Calculated properties

When one impact of a neutral 50 eV Ar atom on hydroxylated monoclinic HfO2(001), with 7.6 bridging OH per nm², after adding 7.6 HF per nm² (incident along the normal, aimed at a point 0.1 Å from the highest Hf atom, on a line that passes 0.70 Å from F at the top and 1.99 Å from H at the top, slab at 0 K, depths below the host's highest atom, negative above it) is calculated with r2SCAN molecular dynamics (remark: one trajectory, not a mean), the projectile depth d(t = 26.4 fs) is -0.03 angstrom, the projectile depth d(t = 41.7 fs) is 0.14 angstrom, the projectile depth d(t = 66.4 fs) is -0.84 angstrom, the projectile depth d(t = 91 fs) is -2.02 angstrom, the projectile depth d(t = 112.7 fs) is -3.16 angstrom and the projectile depth d(t = 134.3 fs) is -4.31 angstrom. When one impact of a neutral 25 eV Ar atom on initially bare TiN(100), after 2.8 exchanges per nm² of N for 3 Cl (incident along the normal, aimed at a point 0.1 Å from the highest Ti atom, on a line that passes 0.10 Å from Ti at the top and 0.09 Å from N 1.9 Å below the top, slab at 0 K, depths below the host's highest atom, negative above it) is calculated with r2SCAN molecular dynamics (remark: one trajectory, not a mean), the projectile depth d(t = 1.2 fs) is -4.24 angstrom, the projectile depth d(t = 7.1 fs) is -3.59 angstrom, the projectile depth d(t = 13 fs) is -2.94 angstrom, the projectile depth d(t = 18.9 fs) is -2.30 angstrom, the projectile depth d(t = 26.2 fs) is -1.58 angstrom and the projectile depth d(t = 28.8 fs) is -1.41 angstrom. We ran r2SCAN molecular dynamics on one impact of a neutral 15 eV Ar atom on pristine Ge(100) in the p(2×2) asymmetric-dimer structure (impact along the surface normal, target point offset 0.1 Å from the highest Ge, initial lateral distances 0.10 Å to top Ge and 1.87 Å to subsurface Ge (1.6 Å deep), substrate temperature 0 K, at the time of maximum force on the incident particle) (remark: the slab is thin for this impact; one trajectory, not a mean) and found that its projectile position along the inward surface normal, with the highest host atom as zero is -1.48 angstrom.